Computed values

Compound & System & Theory & Remark & Result \\
\hline
α-cristobalite SiO$_{2}$(101) with 4.9 single Si-OH groups per nm² & reaction O-MoCl4* + AlEt3 → O-MoEtCl3* + AlEt2Cl (ligand swap with a co-reactant; following O-H* + MoCl5 → O-MoCl4* + HCl; the grafted Mo is bonded to one O of the surface), slab model with a 1.63 nm² lateral cell & HSE06-D3(BJ)//r2SCAN+rVV10 & not checked against measurements & binding energy before reaction (negative if bound) -1.69 eV; reaction energy with both reactants and products at infinite separation -1.06 eV; reaction energy for the lowest-energy site found, between separated reactants and separated products -1.09 eV; reaction energy excluding product desorption (separated reactants to adsorbed products) -2.38 eV; energy of desorption of the gaseous product 1.32 eV \\
Cl-covered Si(001)-2×1 with rebonded SB steps & reaction H2(g) + Cl* → H* + HCl(g) (exchange with a surface group; the two bonds swap partners) at a surface Si atom that is rebonded to a step, 4.73 nm² cell & rev-vdW-DF2//r2SCAN+rVV10 & not checked against measurements & binding energy before reaction (negative if bound) -0.08 eV; reaction energy with both reactants and products at infinite separation 0.77 eV; reaction energy excluding product desorption (separated reactants to adsorbed products) 0.87 eV \\